Q: What does r2SCAN with spin–orbit coupling give for mobile electrons in delafossite LaCuO2?
A: The Seebeck coefficient at 600 K (doping 1e+18 per cm³) is -665 μV/K, the Seebeck coefficient at 600 K (doping 1e+19 per cm³) is -467 μV/K, the Seebeck coefficient at 600 K (doping 1e+20 per cm³) is -273 μV/K and the Seebeck coefficient at 600 K (doping 1e+21 per cm³) is -107 μV/K.